With HSE06, we obtain for a sulfur–silicon defect pair (SO–SiHf) in monoclinic hafnium(IV) oxide (charge -1, spin 1/2, on the O site with 4 Hf at a mean 2.20 Å, about C1 symmetry, nucleus: Hf with 6 O at 2.03 to 2.21 Å and 1 S at 2.50 Å, 4.33 Å from the atom with the most spin) (remark: this charge is never the stable one; the isotropic part lacks core polarization) a ¹⁷⁷Hf A-tensor eigenvalue of smallest magnitude of 37.8 MHz, a ¹⁷⁷Hf HFC principal value Aii (second largest in magnitude) of 40.5 MHz and a largest-magnitude principal value of the ¹⁷⁷Hf hyperfine tensor of 53.2 MHz.